First-principles data

* Ir<sub>3</sub>UB<sub>2</sub> [P6/mmm], +1.5% strain along [0001], no Poisson relaxation: PET-OMat-S (machine-learned potential) min. optical phonon freq. at Γ (imag. as negative) 57.80 cm^-1
* SnCoCuAg [Pmmm], under +3% shear between [010] and [100]: SG4 min. optical phonon freq. at Γ (imag. as negative) 82.37 cm^-1
* Cd<sub>2</sub>CaP<sub>2</sub> [P-3m1], (0001)-plane biaxial strain: +1%: GGA-PBEsol min. optical phonon freq. at Γ (imag. as negative) 73.92 cm^-1
* CuAl4MnSe8 [R3m]: PET-OMat-S (machine-learned potential) min. optical phonon freq. at Γ (imag. as negative) 74.95 cm^-1
* zinc silicon nitride [R3m]: PET-MAD-S 1.6 (machine-learned potential) min. optical phonon freq. at Γ (imag. as negative) 181.4 cm^-1
* Cu<sub>2</sub>La<sub>3</sub> [I4/mmm]: SevenNet-l3i5 (machine-learned potential) (remark: doubtful: it relaxed to a cell whose proportions differ from the given one's by over 8%) min. optical phonon freq. at Γ (imag. as negative) 36.21 cm^-1
* Mg4Pb [P-3m1]: r²SCAN min. optical phonon freq. at Γ (imag. as negative) 43.46 cm^-1
* La4AsTe7 [P-4m2]: SevenNet-0 (machine-learned potential) min. optical phonon freq. at Γ (imag. as negative) -53.96 cm^-1
* CoSnTe [P21/c]: SevenNet-l3i5 (machine-learned potential) min. optical phonon freq. at Γ (imag. as negative) 53.99 cm^-1
* GaFe<sub>9</sub>Sc<sub>2</sub> [P4/mmm]: PET-OMat-S (machine-learned potential) min. optical phonon freq. at Γ (imag. as negative) 54.75 cm^-1
* InNi<sub>2</sub>ScN [P4/mmm]: GGA-PBEsol min. optical phonon freq. at Γ (imag. as negative) -78.70 cm^-1
* NbTaK<sub>2</sub>O<sub>6</sub> [Cm], +2% axial strain in the [001] direction: r²SCAN min. optical phonon freq. at Γ (imag. as negative) 80.68 cm^-1, one-third of the trace of the high-frequency dielectric tensor 4.798, long-wavelength index of refraction (isotropic average) 2.191 [lab value: KTa0.5Nb0.5O3 (alloy): refractive index 2.275 (film, at 488 nm)]
* Al<sub>2</sub>Au<sub>2</sub>Li<sub>2</sub>Sr [R-3m]: PET-OMat-S (machine-learned potential) min. optical phonon freq. at Γ (imag. as negative) 34.29 cm^-1
* hcp Ru [P63/mmc]: LDA min. optical phonon freq. at Γ (imag. as negative) 204.1 cm^-1
* AlGaNi<sub>2</sub>Mn<sub>2</sub>Ti<sub>2</sub> [P-4m2]: PET-OMat-S (machine-learned potential) min. optical phonon freq. at Γ (imag. as negative) 159.7 cm^-1
* Mg3BN3 [P4/mmm]: GGA-PBEsol min. optical phonon freq. at Γ (imag. as negative) 145.4 cm^-1
* CuAs<sub>3</sub>O<sub>8</sub> [C2/m]: MACE-MPA-0 (machine-learned potential) min. optical phonon freq. at Γ (imag. as negative) 50.79 cm^-1
* VMgSbO<sub>6</sub> [Cm]: PET-OMat-S (machine-learned potential) min. optical phonon freq. at Γ (imag. as negative) 72.76 cm^-1
* Ge<sub>3</sub>SiC<sub>2</sub> [Imm2]: PET-OMAD-S (machine-learned potential) min. optical phonon freq. at Γ (imag. as negative) -611.0 cm^-1
* BeCu3O4 [P-43m]: HSE min. optical phonon freq. at Γ (imag. as negative) -139.4 cm^-1
* Al<sub>3</sub>GaRh<sub>4</sub>La<sub>2</sub> [P-4m2]: HSE min. optical phonon freq. at Γ (imag. as negative) 51.65 cm^-1
* HgCdSTe [P3m1], (11-20)-plane biaxial strain: +1%: r²SCAN min. optical phonon freq. at Γ (imag. as negative) 26.04 cm^-1
* Co<sub>3</sub>TaSi<sub>5</sub> [Imm2]: MACE-MPA-0 (machine-learned potential) min. optical phonon freq. at Γ (imag. as negative) 126.8 cm^-1
* Nb2CoSi3 [Cmmm]: PET-OMat-S (machine-learned potential) min. optical phonon freq. at Γ (imag. as negative) -54.11 cm^-1